{"compound": "gas-phase reaction between IrCl(CO)₃ and SiCl₃ yielding Ir(CO)₃ and SiCl₄ by abstraction", "method": "transition-state theory with Eckart tunneling on r2SCAN-D4//ωB97X-D3(BJ)", "remark": "not checked against measurements; overstated, as the saddle lies below the reactants; strong spin-orbit coupling is left out", "log10 of the rate constant in cm³ molecule⁻¹ s⁻¹ (100 °C, high-pressure limit)": -9.7, "log10 of the rate constant in cm³ molecule⁻¹ s⁻¹ (200 °C, high-pressure limit)": -10.3, "log10 of the rate constant in cm³ molecule⁻¹ s⁻¹ (300 °C, high-pressure limit)": -11.2, "log10 of the rate constant in cm³ molecule⁻¹ s⁻¹ (400 °C, high-pressure limit)": -11.9}
{"compound": "gas-phase protolysis NbH3Cp2 + HI → NbH3CpI + CpH", "method": "transition-state theory with Eckart tunneling on PBE0-D3(BJ)//ωB97X-D3(BJ)", "remark": "the same calculation in ωB97M-V missed its lab check on rates; one step's saddle wasn't found in DFT", "log10 of the rate constant in cm³ molecule⁻¹ s⁻¹ (100 °C, high-pressure limit)": -30.9, "log10 of the rate constant in cm³ molecule⁻¹ s⁻¹ (200 °C, high-pressure limit)": -27.1, "log10 of the rate constant in cm³ molecule⁻¹ s⁻¹ (300 °C, high-pressure limit)": -24.6, "log10 of the rate constant in cm³ molecule⁻¹ s⁻¹ (400 °C, high-pressure limit)": -22.9}
{"compound": "gas-phase abstraction Ni(dmap)2 + CH₃ → Ni(CH₃N(CH₃)CH₂C(CH₃)O)(dmap) + CH₄", "system": "dmap: 1-dimethylamino-2-propoxide", "method": "transition-state theory with Eckart tunneling on r2SCAN-D4//ωB97X-D3(BJ)", "remark": "not checked against measurements", "log10 of the rate constant in cm³ molecule⁻¹ s⁻¹ (100 °C, high-pressure limit)": -13.3, "log10 of the rate constant in cm³ molecule⁻¹ s⁻¹ (200 °C, high-pressure limit)": -13.1, "log10 of the rate constant in cm³ molecule⁻¹ s⁻¹ (300 °C, high-pressure limit)": -13.0, "log10 of the rate constant in cm³ molecule⁻¹ s⁻¹ (400 °C, high-pressure limit)": -12.9}
{"compound": "protolytic cleavage of a ligand from AlH(CH₃)₂ by (CH₃)₃CNH₂ yielding Al((CH₃)₃CNH)(CH₃)₂ and H₂ in the gas phase", "method": "transition-state theory with Eckart tunneling on PBE0-D3(BJ)//ωB97X-D3(BJ)", "remark": "the same calculation in ωB97M-V missed its lab check on rates", "log10 of the rate constant in cm³ molecule⁻¹ s⁻¹ (100 °C, high-pressure limit)": -14.2, "log10 of the rate constant in cm³ molecule⁻¹ s⁻¹ (200 °C, high-pressure limit)": -14.4, "log10 of the rate constant in cm³ molecule⁻¹ s⁻¹ (300 °C, high-pressure limit)": -14.5, "log10 of the rate constant in cm³ molecule⁻¹ s⁻¹ (400 °C, high-pressure limit)": -14.5}
{"compound": "gas-phase reaction TaH₂(CH₃O)₃ + H₂ → TaH₃(CH₃O)₂ + CH₃OH", "method": "transition-state theory with Eckart tunneling on PW6B95-D3(BJ)//ωB97X-D3(BJ)", "remark": "the same calculation in ωB97M-V missed its lab check on rates", "log10 of the rate constant in cm³ molecule⁻¹ s⁻¹ (100 °C, high-pressure limit)": -29.1, "log10 of the rate constant in cm³ molecule⁻¹ s⁻¹ (200 °C, high-pressure limit)": -25.5, "log10 of the rate constant in cm³ molecule⁻¹ s⁻¹ (300 °C, high-pressure limit)": -23.2, "log10 of the rate constant in cm³ molecule⁻¹ s⁻¹ (400 °C, high-pressure limit)": -21.6}
{"compound": "the gas-phase protolysis Zr(CH3O)2Cl2 + CH3OH → Zr(CH3O)3Cl + HCl", "method": "transition-state theory with Eckart tunneling on r2SCAN-D4//ωB97X-D3(BJ)", "remark": "the same calculation in ωB97M-V missed its lab check on rates", "log10 of the rate constant in cm³ molecule⁻¹ s⁻¹ (100 °C, high-pressure limit)": -15.3, "log10 of the rate constant in cm³ molecule⁻¹ s⁻¹ (200 °C, high-pressure limit)": -15.1, "log10 of the rate constant in cm³ molecule⁻¹ s⁻¹ (300 °C, high-pressure limit)": -15.0, "log10 of the rate constant in cm³ molecule⁻¹ s⁻¹ (400 °C, high-pressure limit)": -14.9}
{"compound": "gas-phase reaction SiCl₃CH₃ + HCl → SiCl₄ + CH₄", "method": "transition-state theory with Eckart tunneling on PBE0-D3(BJ)//ωB97X-D3(BJ)", "remark": "the same calculation in ωB97M-V missed its lab check on rates", "log10 of the rate constant in cm³ molecule⁻¹ s⁻¹ (100 °C, high-pressure limit)": -41.3, "log10 of the rate constant in cm³ molecule⁻¹ s⁻¹ (200 °C, high-pressure limit)": -35.4, "log10 of the rate constant in cm³ molecule⁻¹ s⁻¹ (300 °C, high-pressure limit)": -31.6, "log10 of the rate constant in cm³ molecule⁻¹ s⁻¹ (400 °C, high-pressure limit)": -28.8}
{"compound": "vapor-phase oxidative addition (OA) step Pt(CH₃)₂(CO)₂ + CH₃OH → PtH(CH₃O)(CH₃)₂(CO)₂", "method": "transition-state theory with Eckart tunneling on PBE0-D3(BJ)//ωB97X-D3(BJ)", "remark": "the same calculation in ωB97M-V missed its lab check on rates; may be far slower at low pressure", "log10 of the rate constant in cm³ molecule⁻¹ s⁻¹ (100 °C, high-pressure limit)": -52.7, "log10 of the rate constant in cm³ molecule⁻¹ s⁻¹ (200 °C, high-pressure limit)": -44.8, "log10 of the rate constant in cm³ molecule⁻¹ s⁻¹ (300 °C, high-pressure limit)": -39.5, "log10 of the rate constant in cm³ molecule⁻¹ s⁻¹ (400 °C, high-pressure limit)": -35.8}
{"compound": "bimolecular gas-phase exchange Mo(CH₃)F₅ + Al(CH₃)₃ → Mo(CH₃)₂F₄ + Al(CH₃)₂F", "method": "transition-state theory with Eckart tunneling on ωB97M-V//ωB97X-D3(BJ) (ωB97X-V for some structures)", "remark": "not checked against measurements; overstated, as the saddle lies below the reactants", "log10 of the rate constant in cm³ molecule⁻¹ s⁻¹ (100 °C, high-pressure limit)": -11.0, "log10 of the rate constant in cm³ molecule⁻¹ s⁻¹ (200 °C, high-pressure limit)": -11.9, "log10 of the rate constant in cm³ molecule⁻¹ s⁻¹ (300 °C, high-pressure limit)": -12.5, "log10 of the rate constant in cm³ molecule⁻¹ s⁻¹ (400 °C, high-pressure limit)": -12.8}
{"compound": "oxo-transfer reaction PtCl₂(CO)₂ + N₂O → PtOCl₂(CO)₂ + N₂ in the gas phase", "method": "transition-state theory with Eckart tunneling on ωB97M-V//ωB97X-D3(BJ)", "remark": "this method missed its lab check on rates; a lower saddle may exist; needs a change of spin, so may be far slower; a path in another spin may be far faster; strong spin-orbit coupling is left out; a far lower saddle may exist", "log10 of the rate constant in cm³ molecule⁻¹ s⁻¹ (100 °C, triplet path, high-pressure limit)": -56.5, "log10 of the rate constant in cm³ molecule⁻¹ s⁻¹ (200 °C, triplet path, high-pressure limit)": -47.2, "log10 of the rate constant in cm³ molecule⁻¹ s⁻¹ (300 °C, triplet path, high-pressure limit)": -41.1, "log10 of the rate constant in cm³ molecule⁻¹ s⁻¹ (400 °C, triplet path, high-pressure limit)": -36.8}
{"compound": "gas-phase abstraction Ir(acac)(cod) + CH3 → Ir(cyclo[CH2CH2CHCHCH2CHCHCH])(acac) + CH4", "system": "acac: acetylacetonate, cod: 1,5-cyclooctadiene", "method": "transition-state theory with Eckart tunneling on PBE0-D3(BJ)//ωB97X-D3(BJ)", "remark": "not checked against measurements", "log10 of the rate constant in cm³ molecule⁻¹ s⁻¹ (100 °C, high-pressure limit)": -15.4, "log10 of the rate constant in cm³ molecule⁻¹ s⁻¹ (200 °C, high-pressure limit)": -15.0, "log10 of the rate constant in cm³ molecule⁻¹ s⁻¹ (300 °C, high-pressure limit)": -14.6, "log10 of the rate constant in cm³ molecule⁻¹ s⁻¹ (400 °C, high-pressure limit)": -14.4}
{"compound": "bimolecular gas-phase exchange Sn(CH₃)₄ + Si₂H₆ → SnH(CH₃)₃ + CH₃SiH₂SiH₃", "method": "transition-state theory with Eckart tunneling on r2SCAN-D4//ωB97X-D3(BJ)", "remark": "not checked against measurements", "log10 of the rate constant in cm³ molecule⁻¹ s⁻¹ (100 °C, high-pressure limit)": -46.6, "log10 of the rate constant in cm³ molecule⁻¹ s⁻¹ (200 °C, high-pressure limit)": -39.8, "log10 of the rate constant in cm³ molecule⁻¹ s⁻¹ (300 °C, high-pressure limit)": -35.2, "log10 of the rate constant in cm³ molecule⁻¹ s⁻¹ (400 °C, high-pressure limit)": -32.1}